Within DD-PBE0 on HSE06 geometries, Co on La's site in hexagonal La2O3 in P-3m1 (charge -1, spin 3/2, about C3v symmetry, nucleus: La with 7 O at 2.37 to 2.84 Å, 3.92 Å from the atom with the most spin, mean of 6 alike) (remark: hardly checked against measurements for such a metal; the isotropic part lacks core polarization) is found to have an isotropic ¹³⁹La hyperfine coupling a of 2.35 MHz and an axial ¹³⁹La hyperfine coupling b (A∥ = a + 2b) of 0.33 MHz.